Calculated properties

Compound, Symmetry, Case, Method, Remark, Result
Fr3KBr4 (francium potassium bromide), #65, uniaxial strain ∥ [010]: -3%, r²SCAN, doubtful, direction-averaged hole mass m_h (harmonic mean) 1.195 m0
CsGaSe3 (cesium gallium selenide), #9, +1.5% shear deformation between [100] and [010], r²SCAN, -, direction-averaged hole mass m_h (harmonic mean) 1.516 m0; E_strain 0.198 meV atom⁻¹; shearing stress 0.124 GPa
AgAlHfSe4 (silver aluminum hafnium selenide), #82, -, r²SCAN, -, direction-averaged hole mass m_h (harmonic mean) 1.282 m0
C3H12GaN, #160, 2 GPa, r²SCAN+D3(BJ), doubtful, direction-averaged hole mass m_h (harmonic mean) 1.527 m0
NaAg2AlF6, Fm-3m, at 6 GPa, PBEsol+D3(BJ), doubtful, direction-averaged hole mass m_h (harmonic mean) 3.150 m0
orthorhombic diantimony triselenide, #62, +3% shear deformation between [001] and [010], r²SCAN+D3(BJ), -, direction-averaged hole mass m_h (harmonic mean) 0.555 m0; E_strain 1.942 meV atom⁻¹; shearing stress 0.747 GPa
CsHg2InTe4, I222, -, r²SCAN, -, direction-averaged hole mass m_h (harmonic mean) 0.898 m0; G_H 6.73 GPa; polycrystalline Young's modulus (Hill) 16.99 GPa; isotropic Poisson ratio (VRH) 0.262; polycrystalline longitudinal sound velocity 1.906 km s⁻¹
Pb4HgS5, I4, -, rMGGAC, -, direction-averaged hole mass m_h (harmonic mean) 0.378 m0